| Crystal | Symmetry | System | Method | Remark | Result |
|---|---|---|---|---|---|
| aqueous reaction of the OH⁻ anion with Zn(OH)(H2O)2-OGa(OH)2(H2O) (a model cluster for oxides of In, Ga, Zn or Sn, including IGZO and ITO) that breaks the Zn-O bond | - | reactants plus 3 explicit H2O, etchant conc. 1 M, hydrolysis route | ωB97M-V/SMD//B3LYP-D4 | this method missed its lab check; includes the metal's uptake of water; the metal may hold too few waters; forms with a further bridge, which can be much lower, were left out | ΔE_elec of the reactant complex vs. separated reactants -113.3 kJ mol⁻¹; relative electronic energy of the Zn–O cleavage transition state (separated reactants as zero) -80.2 kJ mol⁻¹; electronic energy of the post-reactive complex measured from the reactants at infinite separation -101.6 kJ mol⁻¹ |
| CH3CHO* dissociation to CH3CO* + H* at the (110) surface of tungsten | - | - | optB88-vdW//rev-vdW-DF2 | not checked against measurements | reaction energy with each species adsorbed separately -0.66 eV |
| Mo(110), with half a layer of O in threefold hollows (2×1), after adsorbing 3.6 F per nm² | - | removal of one surface atom as MoOF4(g), 1.12 nm² cell | RPBE//r2SCAN+rVV10 | not checked against measurements; an upper bound | removal energy at the easiest site found, with any ligands taken from the surface 4.18 eV |
| α-cristobalite SiO2(101) with 4.9 Si-CH3 per nm² | - | recoil ejection of H from the surface, H recoil perpendicular to and away from the surface, outermost site, 1 H–C surface bond, cell area 1.63 nm², 0 K | DFT-r2SCAN | not checked against measurements | rigid dissociation energy for loss of neutral H (no atoms relaxed) 4.83 eV |
| the gas-phase dissociative ionization e⁻ + CH2FCHF → CHF=CHF + H⁺ + 2 e⁻ | - | parent molecule: 1,2-difluoroethyl radical | r2SCAN-D4//ωB97X-D3(BJ) | not checked against measurements | thermodynamic energy threshold E_thr at 0 K 15.39 eV |
| polar orthorhombic (Pca21) HfO2 with Y on 6.25% of the cation sites and compensating vacancies on 1.56% of the O sites | - | (001) film, in-plane biaxial strain -1%, a single quasi-random Hf30Y2O63 configuration | DFT-r2SCAN | not checked against measurements | a-axis length 5.208 Å; unit-cell parameter b 4.995 Å; c-axis length 5.121 Å |
| CH2N* dissociation to CH2* + N* at the (10-11) surface of ruthenium | - | - | harmonic transition-state theory on r2SCAN+rVV10//rev-vdW-DF2 | the same calculation in rev-vdW-DF2 missed its lab check on barriers | log10(k_f/s⁻¹) at 200 °C 1.6; log10(k_f/s⁻¹) at 300 °C 3.7; log10(k_f/s⁻¹) at 400 °C 5.1; log₁₀(k_−1/s⁻¹), reverse step, per site with θ = 1 for each reacting adsorbate, T = 300 °C -3.3 |
| low-density a-InGaZnO4 model with ρ = 5.53 g·cm⁻³ | - | O atom (neighbours Zn at 1.91 Å (which has 4 O), Ga at 1.94 Å (5 O), In at 2.06 Å (5 O)), no defects, quench #1, broadening = 1 eV, energy calibrated to expt. ZnO peak | LAK with a full core hole on r2SCAN geometries | such values missed their lab check; a learned potential made the glass | energy of the 5th of 5 peaks in the oxygen K-edge X-ray absorption spectrum 546.4 eV |
| dissociative ionization of gas-phase AsH2(SH) by electron impact to give AsH(SH)⁺ + H + 2e⁻ | - | - | B2GP-PLYP-D3(BJ)//ωB97X-D3(BJ) | not checked against measurements | thermodynamic energy threshold E_thr at 0 K 10.79 eV |
| interstitial N2 in an amorphous In–Ga–Zn oxide with atomic ratio In:Ga:Zn = 5:1:6 | - | mean for sites next to voids, Fermi energy at the conduction band edge, with respect to gaseous N2 | DFT-r2SCAN | a learned potential made the glass; not checked against measurements; without dispersion | E_form, charge state 0 1.07 eV |
| O vacancy in the vicinity of the a-Al2O3/a-HfO2 interface | - | layer: amorphous Al2O3, distance from interface 2: 0.5 Å, bonded atoms: 2 Al + 1 Hf | TASK | one site in one model; a metastable level in HSE06; the same calculation in HSE06 missed its lab check | thermodynamic transition level ε(+1/0) relative to the valence band maximum of amorphous HfO2 2.52 eV |
| β-Si3N4 | P63/m | Ti on Si's site next to a vacancy of N, charge -2, spin 1/2, on the N site with 3 Si at a mean 1.74 Å, about Cs symmetry, nucleus: Ti with 3 N at 2.00 to 2.02 Å, part of the defect and with the most spin | DFT-HSE06 | - | local spin population from Voronoi analysis 0.830 electrons; l = 0 projected spin population in the atom's PAW sphere 0.007 electrons; l = 1 component of the spin population in the atom's PAW sphere 0.012 electrons; N_d↑ − N_d↓ in the atom's PAW sphere 0.723 electrons |
| m-phase ZrO2 (P21/c), uncompensated V_O site fraction 3.12% | - | Zr32O62 supercell, zero stress | HSE06 on r2SCAN+rVV10 geometries | not checked against measurements | theoretical bandgap energy (counting any defect levels) 1.52 eV |
| clean (100) surface of TiN | - | HfCl4 adsorbed on a full inhibitor layer of butylphosphonic acid (bound by BuPO3H2 → PC4H10O3* + ½ H2; 5.6 per nm²), less one molecule per cell,, lateral cell area: 1.78 nm² | optB88-vdW//r2SCAN+rVV10 | not checked against measurements | molecular E_ads, negative for exothermic adsorption -0.62 eV |
| cation-codoped polar orthorhombic ZrO2 containing Lu (12.5% of cation sites) and Ta (12.5% of cation sites) | - | unstressed, one Zr24Lu4Ta4O64 special quasi-random structure, single-domain, long axis labelled 1, positive 3 along the polarization relative to the fluorite parent phase | DFT-PBEsol | not checked against measurements | d33 -2.5 pm/V; d31 -3.4 pm/V; d32 -2.5 pm/V; d15 -3.5 pm/V; d24 9.8 pm/V; effective piezoelectric coefficient d33,f of a clamped film along c -4.38 pm/V |
| zero-bias junction of FE Hf0.5Zr0.5O2(001) (Pca2_1) with N-terminated VN(111) on both sides | - | 8 cation planes thick, ordered alloy, rock-salt VN strained to fit the film, abrupt single-domain model, polarization counted from cubic fluorite, planes counted from the interface that the polarization points away from | r2SCAN+rVV10 | not checked against measurements; an electrode reconstructed | Fermi-level density of states of cation layer 7 0.0013 per eV per cation; Fermi-level density of states of cation layer 8 0.024 per eV per cation |